DFT results

We ran GGA-PBEsol on the (010) monoclinic ZrHfO4 surface (Pc, monoclinic) (15.1-Å-thick slab) and found that its average nearest-neighbor distance is 2.060 angstrom, its z_max − z_min of the slab's atomic positions is 14.30 angstrom and its min. internuclear distance is 1.948 angstrom. When the (010) surface of CoAs (Pnma) (5.2 Å film) is calculated with GGA-PBE, the average nearest-neighbor distance is 2.270 angstrom, the z_max − z_min of the slab's atomic positions is 3.595 angstrom and the min. internuclear distance is 2.247 angstrom. We ran GGA-PBEsol on the (100) tetragonal Al3CuLa surface (I4mm, tetragonal) (8.5-Å-thick slab) and found that its average nearest-neighbor distance is 2.598 angstrom, its z_max − z_min of the slab's atomic positions is 6.647 angstrom and its min. internuclear distance is 2.372 angstrom. We ran r²SCAN on the (11-20) trigonal Zn2Mg2S3Se surface (P3m1, trigonal) (7.9-Å-thick slab) and found that its average nearest-neighbor distance is 2.335 angstrom, its z_max − z_min of the slab's atomic positions is 6.416 angstrom and its min. internuclear distance is 2.245 angstrom. When the (11-20) rhombohedral GaInTe2 surface (R-3m, rhombohedral) (4.2-Å-thick slab) is calculated with GGA-PBEsol, the average nearest-neighbor distance is 2.788 angstrom, the z_max − z_min of the slab's atomic positions is 2.630 angstrom and the min. internuclear distance is 2.667 angstrom. When the (010) orthorhombic CoFe5 surface (Cmmm, orthorhombic) (6.0-Å-thick slab) is calculated with GGA-PBE, the average nearest-neighbor distance is 2.443 angstrom, the z_max − z_min of the slab's atomic positions is 4.057 angstrom and the min. internuclear distance is 2.386 angstrom. We ran GGA-PBEsol on the (10-10) hexagonal Sn2CGe surface (P63mc, hexagonal) (16.9-Å-thick slab) and found that its average nearest-neighbor distance is 2.306 angstrom, its z_max − z_min of the slab's atomic positions is 17.12 angstrom and its min. internuclear distance is 2.107 angstrom. When the (11-20) trigonal AlBNP surface (P3m1, trigonal) (6.3-Å-thick slab) is calculated with GGA-PBE, the average nearest-neighbor distance is 1.698 angstrom, the z_max − z_min of the slab's atomic positions is 5.298 angstrom and the min. internuclear distance is 1.416 angstrom. We ran GGA-PBEsol on the (001) tetragonal Ga3Os surface (P42/mnm, tetragonal) (6.7-Å-thick slab) and found that its average nearest-neighbor distance is 2.467 angstrom, its z_max − z_min of the slab's atomic positions is 6.217 angstrom and its min. internuclear distance is 2.415 angstrom. We ran GGA-PBEsol on the (0001) surface of CaMg2Bi2 (P-3m1) (22.8 Å film) and found that its average nearest-neighbor distance is 2.959 angstrom, its z_max − z_min of the slab's atomic positions is 20.34 angstrom and its min. internuclear distance is 2.811 angstrom. We ran GGA-PBEsol on the (11-20) hexagonal WO3 surface (P6/mmm, hexagonal) (4.9-Å-thick slab) and found that its average nearest-neighbor distance is 1.820 angstrom, its z_max − z_min of the slab's atomic positions is 5.110 angstrom and its min. internuclear distance is 1.742 angstrom. We ran GGA-PBE on the (11-20) trigonal InAuTe2 surface (P3m1, trigonal) (4.6-Å-thick slab) and found that its average nearest-neighbor distance is 2.696 angstrom, its z_max − z_min of the slab's atomic positions is 3.378 angstrom and its min. internuclear distance is 2.626 angstrom. When a sheet of ZnCl2 (R-3m) (3 layers) is calculated with rev-vdW-DF2, the average nearest-neighbor distance is 2.472 angstrom, the thickness excluding van der Waals radii is 14.42 angstrom and the mean interlayer d-spacing is 5.833 angstrom. We ran r2SCAN+D3(BJ) on a freestanding sheet of monoclinic HfSSe (P21/m, monoclinic) (3 monolayers) and found that its average nearest-neighbor distance is 2.572 angstrom, its thickness excluding van der Waals radii is 15.39 angstrom and its mean interlayer d-spacing is 6.114 angstrom. When the (001) B20 FeSi surface (8.9-Å-thick slab) is calculated with GGA-PBE (remark: doubtful), the average nearest-neighbor distance is 2.296 angstrom, the z_max − z_min of the slab's atomic positions is 7.401 angstrom and the min. internuclear distance is 2.269 angstrom. When the (110) MoSi2-type PdTi2 surface (I4/mmm, tetragonal) (8.8-Å-thick slab) is calculated with GGA-PBE, the average nearest-neighbor distance is 2.692 angstrom, the z_max − z_min of the slab's atomic positions is 6.588 angstrom and the min. internuclear distance is 2.678 angstrom. When the (0001) beta-Si3N4 surface (5.8-Å-thick slab) is calculated with DFT-LDA, the average nearest-neighbor distance is 1.652 angstrom, the z_max − z_min of the slab's atomic positions is 4.798 angstrom and the min. internuclear distance is 1.602 angstrom. When the (010) orthorhombic GaInN2 surface (Pmc21, orthorhombic) (17.7-Å-thick slab) is calculated with GGA-PBE, the average nearest-neighbor distance is 2.010 angstrom, the z_max − z_min of the slab's atomic positions is 15.61 angstrom and the min. internuclear distance is 1.956 angstrom. We ran GGA-PBE on the (110) orthorhombic Pt2SrBaSb6 surface (Amm2, orthorhombic) (8.0-Å-thick slab) and found that its average nearest-neighbor distance is 2.813 angstrom, its z_max − z_min of the slab's atomic positions is 5.722 angstrom and its min. internuclear distance is 2.557 angstrom. We ran rev-vdW-DF2 on a freestanding sheet of rhombohedral B2CSe (R3m, rhombohedral) (1 ML) and found that its average nearest-neighbor distance is 1.745 angstrom, its thickness excluding van der Waals radii is 2.818 angstrom and its unit cell dimension a is 2.963 angstrom. We ran PBE+D3(BJ) on a freestanding sheet of monoclinic W3NbS8 (Cm, monoclinic) (2 monolayers) and found that its average nearest-neighbor distance is 2.410 angstrom, its thickness excluding van der Waals radii is 9.108 angstrom and its mean interlayer d-spacing is 5.938 angstrom. When the (111) cubic Ag2Ru surface (Fm-3m, cubic) (7.2-Å-thick slab) is calculated with GGA-PBE, the average nearest-neighbor distance is 2.648 angstrom, the z_max − z_min of the slab's atomic positions is 4.952 angstrom and the min. internuclear distance is 2.630 angstrom. We ran GGA-PBE on the (11-20) rhombohedral Ca2N surface (R-3m, rhombohedral) (9.0-Å-thick slab) and found that its average nearest-neighbor distance is 2.288 angstrom, its z_max − z_min of the slab's atomic positions is 7.143 angstrom and its min. internuclear distance is 2.203 angstrom. When the (010) monoclinic NiHfGeSi surface (P21/m, monoclinic) (5.5-Å-thick slab) is calculated with GGA-PBEsol, the average nearest-neighbor distance is 2.378 angstrom, the z_max − z_min of the slab's atomic positions is 3.671 angstrom and the min. internuclear distance is 2.236 angstrom. We ran GGA-PBE on the (001) surface of Hf2TiCN2 (I4/mmm) (13.7 Å film) and found that its average nearest-neighbor distance is 2.193 angstrom, its z_max − z_min of the slab's atomic positions is 11.44 angstrom and its min. internuclear distance is 2.123 angstrom. We ran GGA-PBEsol on the (111) fcc Cu surface (8.2-Å-thick slab) and found that its average nearest-neighbor distance is 2.501 angstrom, its z_max − z_min of the slab's atomic positions is 6.109 angstrom and its min. internuclear distance is 2.501 angstrom. When a freestanding sheet of rhombohedral Hg2AsI (R3m, rhombohedral) (1 ML) is calculated with PBE+D3(BJ), the average nearest-neighbor distance is 2.693 angstrom, the thickness excluding van der Waals radii is 4.154 angstrom and the unit cell dimension a is 4.524 angstrom. When the (001) CrB-type NbB surface (Cmcm, orthorhombic) (9.5-Å-thick slab) is calculated with GGA-PBE, the average nearest-neighbor distance is 2.072 angstrom, the z_max − z_min of the slab's atomic positions is 7.792 angstrom and the min. internuclear distance is 1.774 angstrom. When the (10-10) hcp Ni surface (12.9-Å-thick slab) is calculated with GGA-PBE, the average nearest-neighbor distance is 2.453 angstrom, the z_max − z_min of the slab's atomic positions is 11.25 angstrom and the min. internuclear distance is 2.411 angstrom. We ran PBE+D3(BJ) on a sheet of BVCGe (R3m) (2 layers) and found that its average nearest-neighbor distance is 1.955 angstrom, its thickness excluding van der Waals radii is 11.60 angstrom and its mean interlayer d-spacing is 7.367 angstrom. When the (110) tetragonal NbTaC2 surface (P4/mmm, tetragonal) (8.9-Å-thick slab) is calculated with GGA-PBEsol, the average nearest-neighbor distance is 2.127 angstrom, the z_max − z_min of the slab's atomic positions is 6.760 angstrom and the min. internuclear distance is 2.041 angstrom. We ran GGA-PBEsol on the (010) orthorhombic WTiAsP surface (Imm2, orthorhombic) (8.3-Å-thick slab) and found that its average nearest-neighbor distance is 2.437 angstrom, its z_max − z_min of the slab's atomic positions is 7.064 angstrom and its min. internuclear distance is 2.313 angstrom.